Relaxed structures from a DFT study of P on Co's site at the basal ⟨a⟩ edge dislocation in Co (P63/mmc)

They can include metastable forms and reference structures, such as a clean host or a free molecule. Learned potentials proposed many of the starting structures, and made any amorphous part.

The defect in the dipole's cell (Co743P, net moment 1232 μB), relaxed in RPBE with the first 500 atoms held:
744
Lattice="39.1538 0 0 0.0682 24.4975 2.1788 0 0 8.7151" pbc="T T T"
Co 9.427 5.296 0.511
Co 12.111 5.293 0.528
Co 4.012 5.225 0.642
Co 6.728 5.303 0.561
Co 14.832 5.261 0.603
Co 19.924 0.987 0.742
Co 38.115 0.956 0.746
Co 1.569 1.085 0.725
Co 17.309 1.12 0.718
Co 4.181 1.202 0.7
Co 14.694 1.227 0.691
Co 6.795 1.272 0.68
Co 9.428 1.291 0.673
Co 12.07 1.279 0.676
Co 25.227 4.828 0.71
Co 27.77 4.785 0.712
Co 30.311 4.782 0.713
Co 32.853 4.818 0.712
Co 22.678 4.904 0.705
Co 35.397 4.888 0.71
Co 20.113 5.01 0.694
Co 37.952 4.985 0.704
Co 1.378 5.101 0.686
Co 17.511 5.135 0.667
Co 27.724 0.73 0.791
Co 30.327 0.726 0.792
Co 25.126 0.775 0.777
Co 32.924 0.762 0.779
Co 35.516 0.841 0.763
Co 22.529 0.862 0.76
Co 5.88 9.446 0.857
Co 10.704 9.447 0.927
Co 8.297 9.457 0.914
Co 13.114 9.45 0.887
Co 8.098 3.301 1.234
Co 10.758 3.294 1.22
Co 2.815 3.167 1.345
Co 16.056 3.208 1.316
Co 5.452 3.277 1.287
Co 13.414 3.287 1.257
Co 29.032 2.748 1.447
Co 23.881 2.838 1.432
Co 26.457 2.773 1.443
Co 31.605 2.765 1.446
Co 34.178 2.823 1.438
Co 21.295 2.939 1.408
Co 36.756 2.914 1.421
Co 0.197 3.033 1.391
Co 18.688 3.068 1.37
Co 31.555 6.834 1.409
Co 34.058 6.886 1.416
Co 36.555 6.968 1.428
Co 39.034 7.077 1.449
Co 36.426 11.074 1.426
Co 36.335 15.195 1.408
Co 19.091 7.109 1.463
Co 2.326 7.209 1.496
Co 16.668 7.256 1.538
Co 38.873 11.199 1.466
Co 2.159 11.333 1.507
Co 38.774 15.333 1.453
Co 2.073 15.455 1.482
Co 4.541 15.55 1.504
Co 7.018 15.61 1.521
Co 9.498 15.634 1.53
Co 11.977 15.621 1.527
Co 14.454 15.571 1.511
Co 4.726 7.351 1.606
Co 4.603 11.448 1.552
Co 7.053 11.51 1.598
Co 9.497 11.519 1.625
Co 11.937 11.513 1.614
Co 14.385 11.471 1.573
Co 7.105 7.394 1.748
Co 14.284 7.38 1.679
Co 9.499 7.357 1.81
Co 11.901 7.366 1.789
Co 8.084 5.301 2.708
Co 10.768 5.293 2.689
Co 13.466 5.29 2.739
Co 2.685 5.163 2.847
Co 16.184 5.202 2.819
Co 5.364 5.279 2.782
Co 34.017 8.931 2.846
Co 36.408 13.135 2.837
Co 36.248 17.255 2.838
Co 23.828 0.813 2.948
Co 21.228 0.921 2.93
Co 36.815 0.895 2.934
Co 0.264 1.021 2.915
Co 2.875 1.147 2.892
Co 18.617 1.054 2.909
Co 5.487 1.244 2.867
Co 16.001 1.18 2.883
Co 8.109 1.286 2.854
Co 10.75 1.288 2.852
Co 13.384 1.26 2.861
Co 26.499 4.802 2.89
Co 29.041 4.779 2.891
Co 31.582 4.795 2.891
Co 34.124 4.849 2.89
Co 23.953 4.862 2.887
Co 36.673 4.933 2.886
Co 0.084 5.042 2.875
Co 21.398 4.954 2.88
Co 18.818 5.07 2.862
Co 36.488 9.019 2.867
Co 38.945 9.135 2.894
Co 2.234 9.27 2.934
Co 38.848 13.268 2.879
Co 2.138 13.397 2.919
Co 38.682 17.392 2.898
Co 2 17.507 2.923
Co 4.494 17.596 2.936
Co 14.507 17.618 2.94
Co 6.996 17.656 2.944
Co 9.501 17.681 2.947
Co 12.005 17.668 2.946
Co 1.774 21.559 2.94
Co 17.234 21.588 2.938
Co 4.356 21.657 2.92
Co 6.929 21.723 2.91
Co 12.077 21.736 2.91
Co 14.652 21.68 2.919
Co 9.502 21.751 2.907
Co 26.424 0.747 2.964
Co 29.026 0.724 2.973
Co 31.626 0.739 2.966
Co 34.22 0.796 2.95
Co 16.754 9.315 2.956
Co 4.665 9.403 2.997
Co 14.325 9.43 3.032
Co 4.591 13.5 2.958
Co 14.402 13.522 2.971
Co 7.047 13.562 2.987
Co 9.499 13.581 2.998
Co 11.949 13.57 2.994
Co 35.703 21.3 3.024
Co 38.328 21.434 2.974
Co 9.501 9.449 3.107
Co 7.091 9.462 3.068
Co 11.908 9.45 3.091
Co 6.774 3.299 3.437
Co 9.428 3.297 3.399
Co 12.088 3.293 3.412
Co 1.503 3.099 3.549
Co 17.375 3.14 3.523
Co 4.133 3.23 3.496
Co 14.736 3.26 3.465
Co 25.169 2.801 3.617
Co 27.744 2.755 3.625
Co 30.319 2.752 3.626
Co 32.892 2.789 3.622
Co 22.59 2.884 3.6
Co 35.466 2.864 3.609
Co 19.995 3.001 3.57
Co 38.051 2.971 3.586
Co 32.807 6.855 3.591
Co 35.308 6.923 3.6
Co 37.798 7.02 3.615
Co 1.109 7.141 3.646
Co 35.2 11.022 3.585
Co 37.65 11.134 3.625
Co 37.553 15.265 3.612
Co 0.845 15.397 3.647
Co 3.142 19.59 3.646
Co 15.861 19.616 3.647
Co 5.689 19.667 3.643
Co 8.231 19.712 3.642
Co 10.772 19.718 3.642
Co 13.314 19.685 3.644
Co 36.955 23.383 3.635
Co 0.411 23.512 3.613
Co 18.601 23.545 3.607
Co 3.012 23.633 3.595
Co 5.606 23.722 3.579
Co 13.402 23.739 3.573
Co 15.998 23.662 3.589
Co 8.2 23.768 3.565
Co 10.802 23.773 3.561
Co 17.873 7.18 3.671
Co 3.531 7.281 3.721
Co 0.939 11.266 3.665
Co 3.38 11.396 3.708
Co 15.61 11.429 3.727
Co 3.305 15.506 3.672
Co 5.779 15.585 3.692
Co 8.258 15.627 3.706
Co 10.738 15.632 3.709
Co 13.216 15.601 3.699
Co 37.147 19.369 3.677
Co 0.583 19.487 3.654
Co 31.726 23.219 3.678
Co 34.343 23.275 3.661
Co 15.473 7.331 3.782
Co 5.828 11.487 3.755
Co 8.277 11.519 3.794
Co 10.717 11.517 3.803
Co 13.16 11.499 3.775
Co 5.916 7.396 3.861
Co 13.095 7.382 3.925
Co 8.299 7.373 3.97
Co 10.701 7.354 3.988
Co 6.728 5.302 4.919
Co 9.427 5.296 4.868
Co 12.111 5.294 4.886
Co 14.694 1.227 5.049
Co 6.795 1.272 5.037
Co 9.428 1.291 5.031
Co 12.07 1.279 5.034
Co 1.378 5.101 5.043
Co 17.511 5.135 5.024
Co 4.011 5.226 4.999
Co 14.831 5.261 4.96
Co 35.254 8.971 5.035
Co 37.628 13.2 5.037
Co 27.724 0.73 5.149
Co 25.126 0.775 5.135
Co 32.924 0.762 5.137
Co 35.516 0.841 5.121
Co 22.529 0.862 5.118
Co 19.924 0.987 5.099
Co 38.115 0.956 5.104
Co 1.569 1.085 5.083
Co 17.309 1.12 5.075
Co 4.181 1.202 5.058
Co 25.227 4.828 5.067
Co 27.77 4.785 5.07
Co 30.311 4.782 5.07
Co 32.853 4.818 5.07
Co 22.678 4.904 5.063
Co 35.397 4.888 5.068
Co 20.113 5.01 5.052
Co 37.952 4.985 5.061
Co 37.719 9.074 5.058
Co 1.014 9.201 5.09
Co 3.45 9.34 5.14
Co 0.915 13.334 5.078
Co 3.363 13.453 5.117
Co 37.459 17.326 5.054
Co 0.76 17.452 5.092
Co 3.245 17.555 5.109
Co 5.744 17.63 5.119
Co 13.257 17.647 5.123
Co 8.248 17.673 5.125
Co 10.753 17.679 5.126
Co 0.477 21.499 5.134
Co 3.067 21.612 5.108
Co 15.941 21.639 5.106
Co 5.642 21.695 5.093
Co 8.215 21.742 5.087
Co 10.789 21.749 5.087
Co 13.364 21.713 5.092
Co 30.327 0.726 5.15
Co 5.88 9.446 5.214
Co 15.539 9.382 5.171
Co 13.114 9.45 5.245
Co 5.819 13.536 5.153
Co 8.274 13.576 5.174
Co 10.724 13.579 5.176
Co 13.175 13.552 5.164
Co 34.384 21.243 5.232
Co 37.018 21.367 5.176
Co 10.704 9.447 5.285
Co 8.297 9.457 5.272
Co 5.452 3.278 5.645
Co 8.099 3.301 5.591
Co 10.759 3.294 5.577
Co 13.414 3.287 5.615
Co 0.197 3.033 5.748
Co 18.688 3.068 5.727
Co 2.815 3.167 5.703
Co 16.056 3.208 5.674
Co 6.902 23.75 5.75
Co 9.5 23.775 5.739
Co 12.103 23.761 5.744
Co 29.031 2.748 5.805
Co 23.881 2.838 5.789
Co 26.457 2.773 5.801
Co 31.605 2.765 5.803
Co 34.178 2.823 5.795
Co 21.295 2.939 5.766
Co 36.756 2.914 5.778
Co 31.555 6.834 5.767
Co 34.058 6.886 5.774
Co 36.555 6.968 5.786
Co 19.091 7.109 5.82
Co 39.034 7.077 5.806
Co 36.426 11.074 5.784
Co 38.873 11.199 5.823
Co 36.335 15.195 5.766
Co 38.774 15.333 5.81
Co 2.073 15.455 5.839
Co 38.447 19.429 5.842
Co 1.865 19.542 5.828
Co 4.416 19.633 5.823
Co 6.96 19.694 5.821
Co 9.501 19.72 5.82
Co 12.043 19.706 5.822
Co 14.587 19.655 5.824
Co 33.036 23.24 5.85
Co 35.649 23.324 5.827
Co 38.261 23.447 5.803
Co 19.906 23.478 5.797
Co 1.712 23.575 5.783
Co 17.298 23.608 5.777
Co 4.309 23.683 5.766
Co 14.7 23.706 5.76
Co 2.326 7.209 5.854
Co 16.668 7.256 5.895
Co 2.159 11.333 5.865
Co 4.603 11.448 5.91
Co 14.385 11.471 5.93
Co 4.541 15.55 5.861
Co 7.018 15.61 5.879
Co 9.498 15.634 5.888
Co 11.977 15.621 5.884
Co 14.454 15.571 5.869
Co 35.831 19.305 5.878
Co 4.726 7.352 5.964
Co 14.284 7.38 6.036
Co 7.053 11.51 5.956
Co 9.497 11.519 5.982
Co 11.937 11.513 5.972
Co 7.105 7.393 6.106
Co 11.901 7.366 6.147
Co 9.498 7.357 6.167
Co 10.768 5.293 7.047
Co 5.364 5.28 7.14
Co 8.084 5.301 7.065
Co 13.467 5.29 7.097
Co 2.875 1.147 7.249
Co 5.487 1.244 7.225
Co 16.001 1.18 7.24
Co 8.109 1.286 7.211
Co 10.75 1.288 7.21
Co 13.385 1.26 7.218
Co 26.499 4.802 7.247
Co 29.041 4.779 7.249
Co 31.582 4.795 7.249
Co 34.124 4.849 7.248
Co 23.953 4.862 7.244
Co 36.673 4.933 7.244
Co 0.084 5.042 7.233
Co 21.398 4.954 7.237
Co 18.818 5.07 7.22
Co 2.685 5.163 7.205
Co 16.184 5.202 7.176
Co 34.017 8.931 7.204
Co 36.488 9.019 7.225
Co 36.408 13.135 7.194
Co 38.848 13.268 7.237
Co 36.248 17.255 7.195
Co 26.424 0.747 7.322
Co 29.026 0.724 7.33
Co 31.626 0.739 7.323
Co 23.828 0.813 7.305
Co 34.22 0.796 7.308
Co 21.228 0.921 7.288
Co 36.815 0.895 7.292
Co 0.264 1.021 7.273
Co 18.617 1.054 7.266
Co 38.945 9.135 7.252
Co 2.234 9.27 7.291
Co 16.754 9.314 7.314
Co 2.138 13.397 7.276
Co 4.591 13.5 7.315
Co 14.402 13.522 7.328
Co 7.047 13.562 7.345
Co 38.682 17.392 7.256
Co 2 17.507 7.28
Co 4.494 17.596 7.293
Co 14.507 17.618 7.297
Co 6.996 17.656 7.302
Co 9.501 17.681 7.305
Co 12.005 17.668 7.304
Co 38.328 21.434 7.332
Co 1.774 21.558 7.298
Co 17.234 21.588 7.296
Co 4.356 21.658 7.278
Co 6.929 21.723 7.268
Co 12.077 21.736 7.267
Co 14.652 21.68 7.276
Co 9.502 21.751 7.265
Co 4.665 9.403 7.354
Co 14.325 9.43 7.389
Co 7.091 9.461 7.426
Co 11.908 9.45 7.449
Co 9.499 13.581 7.356
Co 11.949 13.57 7.351
Co 35.703 21.3 7.382
Co 9.501 9.449 7.464
Co 6.773 3.299 7.794
Co 9.428 3.296 7.756
Co 12.088 3.293 7.769
Co 14.736 3.26 7.823
Co 19.995 3.001 7.927
Co 38.051 2.971 7.944
Co 1.503 3.099 7.906
Co 17.375 3.14 7.881
Co 4.133 3.23 7.853
Co 32.807 6.855 7.948
Co 35.2 11.022 7.943
Co 5.605 23.722 7.937
Co 13.402 23.739 7.93
Co 15.998 23.662 7.947
Co 8.2 23.768 7.922
Co 10.802 23.773 7.919
Co 25.169 2.801 7.975
Co 27.744 2.755 7.982
Co 30.319 2.752 7.983
Co 32.892 2.789 7.979
Co 22.59 2.884 7.958
Co 35.466 2.864 7.967
Co 35.308 6.923 7.958
Co 37.798 7.02 7.973
Co 1.109 7.141 8.003
Co 17.873 7.18 8.028
Co 37.65 11.134 7.982
Co 0.939 11.266 8.022
Co 37.553 15.265 7.969
Co 0.845 15.397 8.005
Co 3.305 15.506 8.03
Co 5.779 15.585 8.049
Co 37.147 19.368 8.035
Co 0.583 19.487 8.012
Co 3.142 19.59 8.003
Co 15.861 19.616 8.005
Co 5.689 19.667 8
Co 8.231 19.712 7.999
Co 10.772 19.718 8
Co 13.314 19.685 8.001
Co 31.726 23.219 8.035
Co 34.343 23.275 8.018
Co 36.955 23.383 7.993
Co 0.411 23.512 7.971
Co 18.601 23.545 7.965
Co 3.012 23.633 7.953
Co 3.531 7.281 8.078
Co 15.473 7.33 8.139
Co 3.38 11.396 8.066
Co 15.61 11.429 8.085
Co 5.828 11.487 8.112
Co 13.16 11.5 8.132
Co 8.258 15.627 8.063
Co 10.738 15.632 8.067
Co 13.216 15.601 8.056
Co 5.916 7.397 8.218
Co 8.276 11.519 8.152
Co 10.717 11.517 8.16
Co 8.298 7.372 8.327
Co 10.701 7.354 8.346
Co 13.095 7.382 8.282
Co 35.254 8.971 9.392
Co 37.719 9.074 9.416
Co 1.014 9.201 9.448
Co 37.628 13.2 9.395
Co 0.915 13.334 9.435
Co 37.459 17.326 9.411
Co 0.76 17.452 9.449
Co 5.642 21.695 9.45
Co 8.215 21.742 9.444
Co 10.789 21.749 9.444
Co 13.364 21.713 9.449
Co 3.45 9.34 9.498
Co 15.539 9.382 9.529
Co 3.363 13.453 9.475
Co 5.819 13.536 9.511
Co 8.274 13.576 9.531
Co 10.724 13.579 9.534
Co 13.175 13.551 9.521
Co 3.245 17.555 9.466
Co 5.744 17.63 9.477
Co 13.257 17.647 9.48
Co 8.248 17.673 9.482
Co 10.753 17.679 9.484
Co 37.018 21.367 9.533
Co 0.477 21.499 9.492
Co 3.066 21.612 9.465
Co 15.941 21.639 9.463
Co 34.384 21.243 9.589
Co 1.712 23.575 10.14
Co 17.298 23.608 10.134
Co 4.309 23.683 10.124
Co 6.902 23.75 10.108
Co 14.7 23.706 10.117
Co 9.5 23.776 10.097
Co 12.103 23.761 10.102
Co 35.831 19.305 10.236
Co 38.447 19.429 10.2
Co 1.865 19.542 10.185
Co 4.416 19.632 10.18
Co 6.96 19.694 10.178
Co 9.501 19.72 10.178
Co 12.043 19.706 10.179
Co 14.587 19.655 10.181
Co 33.036 23.24 10.207
Co 35.649 23.324 10.184
Co 38.261 23.447 10.16
Co 19.906 23.478 10.154
Co 26.547 6.84 1.409
Co 29.05 6.819 1.407
Co 24.046 6.898 1.417
Co 21.556 6.99 1.433
Co 26.619 10.941 1.367
Co 29.067 10.923 1.357
Co 31.517 10.932 1.363
Co 24.159 11 1.399
Co 33.972 10.982 1.388
Co 21.709 11.104 1.438
Co 24.273 15.1 1.358
Co 21.829 15.222 1.425
Co 19.269 11.236 1.481
Co 16.831 11.372 1.526
Co 19.387 15.364 1.466
Co 16.927 15.484 1.492
Co 29.078 17.139 2.534
Co 26.694 17.153 2.546
Co 31.476 17.115 2.579
Co 29.062 12.993 2.73
Co 31.506 12.986 2.747
Co 33.855 17.119 2.71
Co 24.323 17.182 2.709
Co 24.103 8.941 2.85
Co 26.581 8.882 2.832
Co 29.059 8.866 2.824
Co 31.538 8.882 2.83
Co 24.187 13.032 2.805
Co 26.623 12.973 2.75
Co 33.959 13.032 2.791
Co 21.922 17.277 2.843
Co 21.638 9.043 2.874
Co 19.189 9.171 2.906
Co 21.745 13.171 2.851
Co 19.304 13.304 2.894
Co 16.857 13.43 2.935
Co 19.482 17.419 2.905
Co 17.004 17.533 2.929
Co 22.459 21.327 3.015
Co 19.834 21.464 2.97
Co 25.103 21.222 3.073
Co 27.749 21.198 3.122
Co 30.416 21.202 3.124
Co 33.065 21.208 3.081
Co 30.242 15.049 3.426
Co 27.806 15.063 3.428
Co 27.839 10.926 3.534
Co 30.288 10.924 3.535
P 25.458 14.973 3.474
Co 32.677 15.044 3.478
Co 27.798 6.824 3.587
Co 30.303 6.821 3.586
Co 22.798 6.94 3.603
Co 25.295 6.863 3.592
Co 20.319 7.046 3.623
Co 25.388 10.949 3.556
Co 22.937 11.043 3.591
Co 32.743 10.951 3.552
Co 20.492 11.168 3.637
Co 35.115 15.126 3.554
Co 23.086 15.162 3.575
Co 20.633 15.294 3.622
Co 21.213 23.411 3.629
Co 18.051 11.306 3.681
Co 18.164 15.428 3.657
Co 15.694 15.532 3.681
Co 34.491 19.244 3.731
Co 23.653 19.28 3.716
Co 21.011 19.395 3.671
Co 18.421 19.515 3.654
Co 26.449 23.226 3.674
Co 29.085 23.207 3.678
Co 23.83 23.291 3.656
Co 26.378 19.191 3.809
Co 29.082 19.206 3.836
Co 31.769 19.197 3.808
Co 30.281 17.138 4.724
Co 27.88 17.16 4.726
Co 25.48 17.025 4.772
Co 32.666 17.101 4.814
Co 27.855 12.973 4.918
Co 30.289 12.981 4.911
Co 32.734 13.001 4.946
Co 25.341 8.906 5.019
Co 27.819 8.87 5.004
Co 30.299 8.868 5.003
Co 32.778 8.902 5.016
Co 22.869 8.987 5.039
Co 25.399 12.974 4.964
Co 22.946 13.083 5.007
Co 35.185 13.077 4.992
Co 23.104 17.226 4.971
Co 35.047 17.181 4.961
Co 20.411 9.101 5.066
Co 17.97 9.242 5.107
Co 20.516 13.231 5.052
Co 18.078 13.37 5.093
Co 15.63 13.481 5.133
Co 20.699 17.356 5.059
Co 18.243 17.481 5.098
Co 15.757 17.579 5.114
Co 18.531 21.529 5.131
Co 23.787 21.253 5.23
Co 21.144 21.395 5.169
Co 26.423 21.199 5.281
Co 29.086 21.206 5.307
Co 31.743 21.198 5.286
Co 26.653 15.032 5.616
Co 31.472 15.04 5.625
Co 29.06 15.055 5.59
Co 26.613 10.935 5.725
Co 29.064 10.915 5.713
Co 31.515 10.931 5.72
Co 33.971 10.981 5.746
Co 24.225 15.063 5.729
Co 33.899 15.072 5.694
Co 26.546 6.84 5.768
Co 29.05 6.818 5.765
Co 24.045 6.898 5.776
Co 21.556 6.989 5.79
Co 24.161 10.993 5.755
Co 21.71 11.094 5.796
Co 19.269 11.234 5.838
Co 21.818 15.225 5.779
Co 19.383 15.365 5.82
Co 16.927 15.484 5.848
Co 19.71 19.459 5.84
Co 17.138 19.569 5.829
Co 22.524 23.343 5.82
Co 25.139 23.251 5.844
Co 16.831 11.372 5.883
Co 25.043 19.162 5.919
Co 22.322 19.334 5.873
Co 27.764 23.211 5.856
Co 30.409 23.21 5.858
Co 27.749 19.211 6.009
Co 30.422 19.201 6.01
Co 33.13 19.204 5.951
Co 26.672 17.127 6.91
Co 29.077 17.146 6.89
Co 31.475 17.116 6.936
Co 26.628 12.983 7.11
Co 29.069 12.982 7.086
Co 31.51 12.985 7.103
Co 33.961 13.031 7.148
Co 24.299 17.12 7.06
Co 33.856 17.119 7.067
Co 24.103 8.943 7.208
Co 26.58 8.884 7.19
Co 29.059 8.864 7.181
Co 31.538 8.881 7.187
Co 21.638 9.04 7.232
Co 24.177 13.034 7.163
Co 21.737 13.161 7.208
Co 21.911 17.282 7.204
Co 19.189 9.169 7.264
Co 19.299 13.302 7.251
Co 16.856 13.43 7.292
Co 19.477 17.421 7.262
Co 17.003 17.534 7.286
Co 19.834 21.464 7.328
Co 25.102 21.209 7.424
Co 33.065 21.207 7.439
Co 22.46 21.324 7.377
Co 27.757 21.209 7.48
Co 30.415 21.202 7.482
Co 30.267 15.048 7.785
Co 32.684 15.043 7.836
Co 25.458 15.05 7.84
Co 27.854 15.051 7.773
Co 27.798 6.824 7.945
Co 30.303 6.822 7.944
Co 25.295 6.865 7.949
Co 27.842 10.922 7.895
Co 30.29 10.921 7.893
Co 25.389 10.955 7.917
Co 32.744 10.95 7.909
Co 23.044 15.142 7.934
Co 35.116 15.127 7.912
Co 22.798 6.94 7.961
Co 20.318 7.046 7.981
Co 22.933 11.04 7.956
Co 20.488 11.165 7.996
Co 18.05 11.305 8.039
Co 20.607 15.295 7.983
Co 18.158 15.428 8.016
Co 15.693 15.532 8.038
Co 21.009 19.396 8.031
Co 18.42 19.516 8.012
Co 26.446 23.225 8.03
Co 29.088 23.209 8.038
Co 23.833 23.29 8.011
Co 21.215 23.41 7.986
Co 26.397 19.207 8.15
Co 34.492 19.244 8.089
Co 23.67 19.257 8.07
Co 29.082 19.206 8.201
Co 31.768 19.196 8.166
Co 25.491 17.126 9.147
Co 27.88 17.138 9.062
Co 30.28 17.138 9.083
Co 32.667 17.1 9.171
Co 25.404 13 9.302
Co 27.85 12.984 9.268
Co 30.288 12.981 9.269
Co 32.735 13.001 9.303
Co 23.115 17.199 9.321
Co 35.047 17.182 9.319
Co 25.341 8.911 9.378
Co 27.819 8.873 9.363
Co 30.298 8.87 9.362
Co 32.778 8.902 9.373
Co 22.869 8.99 9.399
Co 20.412 9.104 9.425
Co 22.961 13.103 9.365
Co 35.185 13.077 9.351
Co 20.522 13.232 9.409
Co 20.703 17.355 9.418
Co 17.97 9.242 9.465
Co 18.08 13.37 9.451
Co 15.63 13.481 9.49
Co 18.245 17.481 9.456
Co 15.757 17.579 9.472
Co 21.143 21.395 9.529
Co 18.53 21.529 9.489
Co 26.428 21.208 9.634
Co 31.742 21.197 9.644
Co 23.779 21.262 9.577
Co 29.085 21.205 9.669
Co 31.475 15.04 9.987
Co 26.67 15.052 9.96
Co 29.069 15.053 9.956
Co 33.9 15.072 10.053
Co 22.323 19.327 10.222
Co 19.709 19.458 10.198
Co 17.138 19.569 10.186
Co 27.765 23.213 10.214
Co 30.409 23.209 10.216
Co 22.523 23.348 10.177
Co 25.137 23.252 10.203
Co 25.024 19.231 10.287
Co 33.131 19.203 10.308
Co 27.731 19.198 10.365
Co 30.422 19.2 10.37
